According to rev-vdW-DF2 on r²SCAN+rVV10 geometries, the reaction Si-O + HF → Si-F + H-O of one molecule with one Si-O bond in glassy La2Si2O7 (minimum from a search over such bonds) (remark: barely checked against measurements; a learned potential made the glass; probably about 0.2 eV too low, to judge by coupled cluster on molecules; the search is unsure in glasses with a metal; the molecule may have easier ways to react; the attacked bond doesn't fully break) has a transition-state energy (relative to the free gas and the empty glass) of -0.46 eV.
According to rev-vdW-DF2 on r²SCAN+rVV10 geometries, the reaction Ge-Se + H2 → Ge-H + H-Se of one molecule with one Ge-Se bond in glassy GeSe (minimum from a search over such bonds) (remark: barely checked against measurements; a learned potential made the glass; probably about 0.2 eV too low, to judge by coupled cluster on molecules; a higher saddle may lie on the way) has a transition-state energy (relative to the free gas and the empty glass) of 0.91 eV.
According to r²SCAN on r²SCAN+rVV10 geometries, the reaction Ge-S + H2S → Ge-SH + H-S of one molecule with one Ge-S bond in glassy GeS2 (minimum from a search over such bonds) (remark: barely checked against measurements; a learned potential made the glass; probably about 0.2 eV too low, to judge by coupled cluster on molecules; the attacked bond doesn't fully break) has a transition-state energy (relative to the free gas and the empty glass) of 0.01 eV.
At the HSE06-D3(BJ)//r²SCAN+rVV10 level, the etch step Cl(g) → Cl (on its neighbour Si), with none of the surface's bonds parted (the first reaction of Cl• near the Si-Si back bond of (*GeCl)(*Si)2SiCl) on Si0.5Ge0.5(100)-2×1 capped with one Cl per dimer atom (near the site: one Si atom starts bonded to Si at 2.35, Ge at 2.38, Ge at 2.40, Ge at 2.40 Å, 1.22 nm² cell) (remark: this method missed its lab check on barriers; another bond may react more easily; its electronic state is in doubt; one random arrangement of the alloy; semilocal DFT tends to lower or remove radicals' barriers; the etchant has already bound at the start; the saddle may be that of another motion; without the halogen atom's spin-orbit coupling) shows a transition-state energy (relative to the separated reactants) of -1.31 eV.